free-standing monolayer 2H-MoSe2
functional: HSE06
remark: such values missed their lab check
valence band maximum relative to the vacuum level: -5.72 eV

the aqueous cleavage of the Si-Si bond of Si(OSiH3)3-SiH3 (a cluster model of silicon under its native oxide) by F⁻, 3 further explicit waters, etchant at 1 mol/L, associative path
functional: ωB97M-V/C-PCM//B3LYP-D4
remark: this method missed its lab check
Gibbs energy of the reactant complex relative to the separated reactants (25 °C): 51.3 kJ/mol
Gibbs energy of the first intermediate relative to the separated reactants (adduct, 25 °C): 25.0 kJ/mol
Gibbs energy of the second transition state relative to the separated reactants (Si-Si breaks, 25 °C): 65.0 kJ/mol
Gibbs energy of the second intermediate relative to the separated reactants (with the bond broken and a new group on the center, 25 °C): 40.3 kJ/mol
Gibbs energy of the third transition state relative to the separated reactants (H transfer, 25 °C): 63.1 kJ/mol
Gibbs energy of the product complex relative to the separated reactants (25 °C): -91.9 kJ/mol